- AlTiO3 [R32]: r2SCAN (remark: the magnetic order is undecided) maximum on-site magnetic moment 0.66 μ_B, magnetization 0.25 T, unsigned degree of spin polarisation at E_F 100 %, magnetic energy difference ΔE = E_other − E_FM (lowest-energy other order) -0.9 meV per magnetic atom